Calculated properties

## MoAl3 [P4/mmm]
PBEsol+DMFT results
maximum dynamically screened moment of a d shell in the paramagnetic state: 0.141 Bohr magnetons
max. d-shell μ_inst: 1.735 Bohr magnetons
ratio of the quasiparticle effective mass to the band mass: 1.079

## RbTl2NbSe4 [I-42m], at 3 GPa
PBEsol+DMFT results
maximum dynamically screened moment of a d shell in the paramagnetic state: 0.038 Bohr magnetons
max. d-shell μ_inst: 1.672 Bohr magnetons

## titanium trialuminide [Pmmm]
PBEsol+DMFT results
maximum dynamically screened moment of a d shell in the paramagnetic state: 0.165 Bohr magnetons
max. d-shell μ_inst: 1.660 Bohr magnetons
ratio of the quasiparticle effective mass to the band mass: 1.136

## palladinite (palladium monoxide)
PBEsol+DMFT results
maximum dynamically screened moment of a d shell in the paramagnetic state: 0.044 Bohr magnetons
max. d-shell μ_inst: 0.859 Bohr magnetons
ratio of the quasiparticle effective mass to the band mass: 1.184

## L10 MnPd [P4/mmm]
PBEsol+DMFT results
maximum dynamically screened moment of a d shell in the paramagnetic state: 3.967 Bohr magnetons
max. d-shell μ_inst: 4.050 Bohr magnetons

## Ta3Mo [Immm]
PBEsol+DMFT results
maximum dynamically screened moment of a d shell in the paramagnetic state: 0.085 Bohr magnetons
max. d-shell μ_inst: 1.708 Bohr magnetons
ratio of the quasiparticle effective mass to the band mass: 1.019

## LaZrNi2Ge2 [P-3m1]
PBEsol+DMFT results
maximum dynamically screened moment of a d shell in the paramagnetic state: 0.069 Bohr magnetons
max. d-shell μ_inst: 1.014 Bohr magnetons
ratio of the quasiparticle effective mass to the band mass: 1.170

## PrNiSi2 [Amm2]
PBEsol+DMFT results
maximum dynamically screened moment of a d shell in the paramagnetic state: 0.052 Bohr magnetons
max. d-shell μ_inst: 0.957 Bohr magnetons
ratio of the quasiparticle effective mass to the band mass: 1.073

## HfRhPt [Imm2], on the lattice of TaRhPt
PBEsol+DMFT results
maximum dynamically screened moment of a d shell in the paramagnetic state: 0.046 Bohr magnetons
max. d-shell μ_inst: 1.209 Bohr magnetons
ratio of the quasiparticle effective mass to the band mass: 1.061

## iron monosilicide [Pm-3m], -2% biaxial strain in the (111) plane
PBEsol+DMFT results
maximum dynamically screened moment of a d shell in the paramagnetic state: 0.093 Bohr magnetons
max. d-shell μ_inst: 1.540 Bohr magnetons
ratio of the quasiparticle effective mass to the band mass: 1.286

## CoPt2Ni [P4/mmm]
PBEsol+DMFT results
maximum dynamically screened moment of a d shell in the paramagnetic state: 1.448 Bohr magnetons
max. d-shell μ_inst: 1.857 Bohr magnetons
ratio of the quasiparticle effective mass to the band mass: 2.629

## CrIr3 [Pm-3m]
PBEsol+DMFT results
maximum dynamically screened moment of a d shell in the paramagnetic state: 1.108 Bohr magnetons
max. d-shell μ_inst: 2.311 Bohr magnetons
ratio of the quasiparticle effective mass to the band mass: 1.803

## Co4Al3Ge [P4/mmm], -1% biaxial strain in the (001) plane
PBEsol+DMFT results
maximum dynamically screened moment of a d shell in the paramagnetic state: 0.292 Bohr magnetons
max. d-shell μ_inst: 1.343 Bohr magnetons
ratio of the quasiparticle effective mass to the band mass: 1.542

## half-Heusler MnRhSb
PBEsol+DMFT results
maximum dynamically screened moment of a d shell in the paramagnetic state: 3.800 Bohr magnetons
max. d-shell μ_inst: 3.923 Bohr magnetons

## SrPdAuSi2 [F222]
PBEsol+DMFT results
maximum dynamically screened moment of a d shell in the paramagnetic state: 0.013 Bohr magnetons
max. d-shell μ_inst: 0.677 Bohr magnetons
ratio of the quasiparticle effective mass to the band mass: 1.006

## Co4Al3Si [P4/mmm]
PBEsol+DMFT results
maximum dynamically screened moment of a d shell in the paramagnetic state: 0.253 Bohr magnetons
max. d-shell μ_inst: 1.324 Bohr magnetons
ratio of the quasiparticle effective mass to the band mass: 1.504

## WMoTe4 [Cmm2]
PBEsol+DMFT results
maximum dynamically screened moment of a d shell in the paramagnetic state: 0.025 Bohr magnetons
max. d-shell μ_inst: 1.778 Bohr magnetons

## Fe2Co3Ge [P-3m1]
PBEsol+DMFT results
maximum dynamically screened moment of a d shell in the paramagnetic state: 2.579 Bohr magnetons
max. d-shell μ_inst: 2.779 Bohr magnetons

## V3S2Se4 [P-3m1], on the lattice of Sn3S2Se4
PBEsol+DMFT results
maximum dynamically screened moment of a d shell in the paramagnetic state: 1.357 Bohr magnetons
max. d-shell μ_inst: 2.108 Bohr magnetons
ratio of the quasiparticle effective mass to the band mass: 2.502

## Cu2ZnTiS4 [I-42m]
PBEsol+DMFT results
maximum dynamically screened moment of a d shell in the paramagnetic state: 0.000 Bohr magnetons
max. d-shell μ_inst: 1.471 Bohr magnetons